DFT results

Q: What does optB88-vdW give for Hf4S3Se5 [Cm] (remark: doubtful)?
A: The conduction-band effective mass is 0.47 m0.

Task: estimate the PBE result for ordered InP0.8As0.2 [Imm2] (remark: doubtful: the gap is so narrow that the bands may be inverted).
Answer: conduction-band effective mass 0.02 m0